1. orthorhombic AuAg<sub>2</sub>In (#22): HISS (remark: doubtful: it relaxed to a cell whose proportions differ from the given one's by over 8%) computed band gap 0.00 eV
2. triclinic Sn<sub>3</sub>Pb<sub>5</sub>O<sub>12</sub> (#1), +1% biaxial strain in the (001) plane, other dimensions held: r²SCAN+SOC computed band gap 1.07 eV